1. tetragonal LaY₂H₆ (I4/mmm): r2SCAN meta-GGA density 4.65 g/cm³, energy above competing phases 11 meV/atom, cohesive energy 3.68 eV/atom, states at Fermi level 0.25 per eV per atom
2. Be3WN4 (P63mc): r2SCAN meta-GGA formation energy -1.0 eV/atom
3. SrScAlTiO6 (P21/c): r2SCAN meta-GGA electronic permittivity by r2SCAN 3.58
4. orthorhombic CuAuCrO₅ (Cmmm): r2SCAN+U volume 12 Å³/atom
5. orthorhombic ScSnSbS₅ (Pnma): r2SCAN+rVV10 density 3.85 g/cm³, energy above competing phases 38 meV/atom, cohesive energy 4.18 eV/atom
6. monoclinic Cu₂HfO₅ (C2/m): r2SCAN meta-GGA volume 14 Å³/atom
7. trigonal Sr₂SnI₃ (P3̄m1), gap: HSE06, wavelength: 589, thickness: 500: r2SCAN+rVV10 computed Kane energy of the transition across the least direct gap 0.01 eV
8. tetragonal MgIn₂Te₄ (I4̄): r2SCAN+rVV10 density 5.15 g/cm³, energy above competing phases -11 meV/atom, cohesive energy 3.05 eV/atom [expt.: MgIn2Te4 (β-Cu2HgI4 type, I-42m): density 5.39 g/cm³]